## CoNiSi4 [Pmmn]
PBEsol results
density of states within about 0.4 eV of the Fermi level: 0.201 states/eV per atom

## AsBrNb [Cm]
r²SCAN results
remark: doubtful: the cells may differ in a second way, such as a distortion that only some of them made, so their differences needn't come from the stated change
density of states within about 0.4 eV of the Fermi level: 0.543 states/eV per atom

## Ag₂CuSn [Pmm2]
r²SCAN results
density of states within about 0.4 eV of the Fermi level: 0.256 states/eV per atom

## BFe₂ [I4/mcm], C dopant on a B site, C doping level: 25%
PBEsol results
density of states within about 0.4 eV of the Fermi level: 0.867 states/eV per atom
spin polarisation near the Fermi level: -11.72 %
net spin moment of the cell: 13.46 μB
largest spin moment on one atom: 1.763 μB

## B₂Co₃Sc [P6/mmm], C dopant on a B site, C doping level: 25%
AM05 results
density of states within about 0.4 eV of the Fermi level: 0.524 states/eV per atom

## AgSb₃Ta₂ [P4̄m2], neutral Ag monovacancy, periodic cell with 24 atoms
rVV10 results
density of states within about 0.4 eV of the Fermi level: 0.556 states/eV per atom

## B₂Mn [P6/mmm], neutral interstitial H, periodic cell with 24 atoms
r²SCAN results
density of states within about 0.4 eV of the Fermi level: 0.195 states/eV per atom
net spin moment of the cell: 0.067 μB
largest spin moment on one atom: 2.783 μB

## N₃Nb₂Ta [Pmn2₁], S dopant on a N site (next to 5 Nb and 1 Ta), S doping level: 8.33%
r²SCAN results
density of states within about 0.4 eV of the Fermi level: 0.106 states/eV per atom